Simulation summary

Q: What does a mean-field microkinetic model on optB88-vdW//rev-vdW-DF2 (worse than guessing on published processes) give for thermal ALD of Mo on Mo(110) from MoF5, then B2H6 (doses: 10 Pa for 2 s then 100 Pa for 10 s, with 5 s purges) (remark: this model missed its lab check; self-limited growth; growth that counts as self-limited may still rise with the dose)?
A: The net number of Mo atoms deposited per unit area per cycle at 300 °C is 2.4 atoms/nm² and the net number of Mo atoms deposited per unit area per cycle at 400 °C is 13 atoms/nm².